Computed values

| crystal | symmetry | system | theory | remark | result | experiment |
|---|---|---|---|---|---|---|
| SnGa2Mn2(0001) surface | P-3m1 | 14.9 Å thick layer | GGA-PBEsol | - | mean nearest-neighbour distance 2.511 Å; slab thickness d between the centres of the outermost atoms 13.65 Å; shortest interatomic distance 2.450 Å | - |
| TiNb3CN3 | Pm-3m | P substituting for C, 1 in 4 | AM05 | - | electronic DOS in a window of about ±0.4 eV centered on the Fermi energy 0.423 states/eV per atom | - |
| NiMg5(1 1 0) surface | P4/mmm | 6.6 Å thick layer | GGA-PBEsol | doubtful | electronic DOS in a window of about ±0.2 eV centered on the Fermi energy 0.558 states/eV per atom | - |
| La4Rh | I41/amd | Ca substituting for La, 1 in 24 | r2SCAN+SOC | doubtful: it includes the strain energy of another functional's geometry | substitution energy 0.20 eV | - |
| CuY2La | P4/mmm | - | r²SCAN | - | enthalpy of formation -0.09 eV atom⁻¹ | - |
| EuH2 | Pnma | (001) surface, 10.4 Å film | GGA-PBEsol | - | electron affinity χ 2.08 eV | - |
| zinc aluminate spinel | Fd-3m | substitutional Se on the Zn site, x_Se = 25% | evGW0@r2SCAN | - | theoretical maximum gap around the Fermi energy 4.584 eV; theoretical E_LUMO − E_HOMO 4.584 eV | - |
| VNb2TaN4 | P-6m2 | - | GGA-PBEsol | - | cell length a 2.888 Å; lattice parameter c 11.21 Å; mass density 9.713 g/cm³; mean nearest-neighbour distance 2.164 Å; shortest interatomic distance 2.105 Å | - |
| PbFCl-type NdSF(1 0 0) surface | - | 5.8 Å thick layer | GGA-PBEsol | - | electron affinity χ 4.77 eV | - |
| Ti5Al2C3 | R-3m | Sn substituting for Al, 1 in 8 | r²SCAN | - | cell length a 3.072 Å; lattice parameter c 48.55 Å; ⟨d⟩ from the doped site to its 12 NNs 2.996 Å; change in cell volume per atom 0.628 % | - |
| Cu2SiS3 | Cm | Cl substituting for S (next to 3 Cu and 1 Si), 1 in 18 | evGW0@r2SCAN | - | theoretical maximum gap around the Fermi energy 0.875 eV; theoretical E_LUMO − E_HOMO 0.875 eV | undoped Cu2SiS3 (phase not stated): band gap = 2.56 eV |
| ZnHgPb8Se8Te2 | Amm2 | - | GGA-PBEsol | - | atomic volume 28.2 Å³/atom | - |
| Sn2Ge3C | Cm | neutral C-site vacancy, 30-atom cell, chemical potentials of the pure elements | r2SCAN+rVV10 | doubtful: it includes the strain energy of another functional's geometry | formation energy E_f -1.38 eV | - |
| IrLaGe2 | - | slab model of the (001) surface, thickness ~9 Å, Cu replacing the outermost Ir atoms | BEEF-vdW | - | theoretical energy gap 0.00 eV | - |
| Mo2ZrSe4Te2 | Cm | 2D sheet, 2L | rVV10 | - | cleavage energy E_cl 0.47 J m⁻² | - |
| Ta2RuN3 | P-62m | (10-10) surface, 13.3 Å film | HSE | - | theoretical energy gap 0.00 eV | - |